Computed values

When interstitial O near the interface of SiO2 on the polar faces of 4H-SiC (interface 1 of SiO2 on Si-face 4H-SiC (0001), 7.2 Å into the 4H-SiC, coordinated by 1 C and 2 Si in charge state +2 and by 4 Si in charge state -2) is calculated with r²SCAN (remark: one site in one model; a metastable level in HSE06; the same calculation in HSE06 missed its lab check), the (-1/-2) charge transition level above the VBM of 4H-SiC is 0.62 eV.